Calculated properties

Formula; System; Functional; Remark; Result
a free-standing (101) film of 6 cation layers cut from polar orthorhombic (Pca21) HfO2; polar axis c, with 1 × (F⁻ added on the positive face and O replaced by F on the negative face) per 36 Å² cell; r²SCAN+rVV10; "not checked against measurements; the bare film is only metastable"; "energy change relative to the clean slab per surface charge pair added, with HF uptake and H2O release (negative if favourable) -4.414 eV; IP − IP_bare (each from the bulk valence band edge and averaged over both faces) 0.81 eV"
α-cristobalite SiO2(101) with 2.4 OSiMe3 and 2.4 OH per nm²; "N atom (in a molecule with no bond to the surface; bonded to 2 C and Hf; one of 4 alike) of intact adsorbed Hf(NEtMe)4, coverage 0.61 per nm²"; r²SCAN ΔSCF on r²SCAN+rVV10 geometries; "not checked against measurements; one of several forms of this termination"; "N 1s core-level shift relative to N bonded to 2 C and one Hf in gas-phase Hf(NEtMe)4 -0.64 eV; initial-state component of the N 1s XPS chemical shift relative to nitrogen bonded to 2 C and Hf in gaseous tetrakis(ethylmethylamido)hafnium -0.11 eV; N 1s BE shift due to core-hole screening, relative to N coordinated by 2 C and Hf in gas-phase TEMAH -0.53 eV"